According to r2SCAN+rVV10, STcTe (space group F-43m) has a mean atomic volume of 21.3 Å³ per atom.
At the r2SCAN meta-GGA level, Y4Hf5N10 (space group C2/m) shows a mean atomic volume of 13.6 Å³ per atom.
At the HSE06 hybrid DFT level, Ge12Si5 (space group Fd-3m) shows a mean atomic volume of 25.3 Å³ per atom.
According to r2SCAN+rVV10, CsMgSScSe2 (space group P21/m) has a mean atomic volume of 28.5 Å³ per atom.
At the r2SCAN+rVV10 level, KMg2SiSnSr (space group P4/nmm) shows a mean atomic volume of 28.7 Å³ per atom.
At the r2SCAN meta-GGA level, Co3LiO6 (space group C2/m) shows a mean atomic volume of 9.7 Å³ per atom.
At the r2SCAN meta-GGA level, LaPt2Si (space group I41/amd) shows a mean atomic volume of 20.0 Å³ per atom.
According to r2SCAN+rVV10, SrHf4N6 (space group Cmcm) has a mean atomic volume of 12.9 Å³ per atom.
At the r2SCAN meta-GGA level, Hf3N16Na4Ti9 (space group Pm) shows a mean atomic volume of 10.9 Å³ per atom.
At the r2SCAN meta-GGA level, AlB6GdNaO18Sr4Y (space group P1) shows a mean atomic volume of 11.8 Å³ per atom.
According to r2SCAN meta-GGA, Na2O3Se2Si2 (space group C2) has a mean atomic volume of 20.6 Å³ per atom.
According to r2SCAN meta-GGA, AlO2Tl (space group R-3m) has a mean atomic volume of 12.5 Å³ per atom.